Computed values

Crystal, Space group, Case, Method, Result
In₃P₂As, No. 156, -, LDA, lowest zone-center optical phonon frequency (negative if imaginary) 42.36 cm-1
Cd2AsBr, R3m, on the lattice of Cd2AsI, LDA, lowest zone-center optical phonon frequency (negative if imaginary) 29.79 cm-1
K₂ClBr, No. 123, 4.5 GPa, PBE+D3, lowest zone-center optical phonon frequency (negative if imaginary) 27.25 cm-1; average high-frequency dielectric constant 2.623; directionally averaged long-wavelength refractive index 1.620; birefringence (ne − no) -0.003
BaB₆, No. 221, -, PBE, lowest zone-center optical phonon frequency (negative if imaginary) 179.2 cm-1
fct FePt, -, (001) in-plane biaxial strain of +0.8%, SevenNet-0 (machine-learned potential), lowest zone-center optical phonon frequency (negative if imaginary) 100.2 cm-1
CaSc₂SnO₆, No. 148, -, PBE, lowest zone-center optical phonon frequency (negative if imaginary) 153.2 cm-1
RhRu₂Ag, No. 156, -, PET-OMat-S (machine-learned potential), lowest zone-center optical phonon frequency (negative if imaginary) 64.40 cm-1
ZnBa₂Ca₂Pd₃O₈, No. 123, -, MACE-MPA-0 (machine-learned potential), lowest zone-center optical phonon frequency (negative if imaginary) -82.12 cm-1
Y₂SSe₂, No. 187, -, PBEsol, lowest zone-center optical phonon frequency (negative if imaginary) -67.27 cm-1; average high-frequency dielectric constant 6.448
zinc blende SiSn, -, uniaxially strained by +2% along [111], PET-OMat-S (machine-learned potential), lowest zone-center optical phonon frequency (negative if imaginary) 327.2 cm-1
In₂Ga₃AlN₆, No. 8, -, GFN1-xTB (tight binding), lowest zone-center optical phonon frequency (negative if imaginary) 65.95 cm-1
tetragonal AgGaS₂, -, (001) in-plane biaxial strain of +1%, PBE, lowest zone-center optical phonon frequency (negative if imaginary) 35.10 cm-1
ZrGeSiN₄, No. 8, -, PBEsol, lowest zone-center optical phonon frequency (negative if imaginary) -49.86 cm-1
Sn2PbSi, P21/m, -, PBEsol, lowest zone-center optical phonon frequency (negative if imaginary) 22.54 cm-1
Ta2Nb4AsP5, Imm2, -, PET-MAD-S 1.6+D3(BJ) (machine-learned potential), lowest zone-center optical phonon frequency (negative if imaginary) 55.43 cm-1
Hg₂ZnTe₃, No. 44, (010) in-plane biaxial strain of -0.75%, LDA, lowest zone-center optical phonon frequency (negative if imaginary) 24.67 cm-1
cuprite-type Ag₂O, -, -, PBEsol, lowest zone-center optical phonon frequency (negative if imaginary) 37.44 cm-1
Ca₂AlTaO₆, No. 123, -, PBE, lowest zone-center optical phonon frequency (negative if imaginary) -70.74 cm-1
LaZn₂, No. 191, -, PBEsol, lowest zone-center optical phonon frequency (negative if imaginary) 119.4 cm-1
Co₂NiAg, No. 25, -, MACE-MPA-0 (machine-learned potential), lowest zone-center optical phonon frequency (negative if imaginary) 89.14 cm-1
CdPbSSe, No. 156, -, PBE, lowest zone-center optical phonon frequency (negative if imaginary) 24.00 cm-1
Mg₂C₂O₃Te₃, No. 5, -, PBE, lowest zone-center optical phonon frequency (negative if imaginary) 11.42 cm-1
In₂GaAlS₆, No. 187, -, SevenNet-l3i5 (machine-learned potential), lowest zone-center optical phonon frequency (negative if imaginary) -96.46 cm-1
InAlN₂, No. 160, in the unit cell of InGaN₂, PET-OMat-S (machine-learned potential), lowest zone-center optical phonon frequency (negative if imaginary) 150.2 cm-1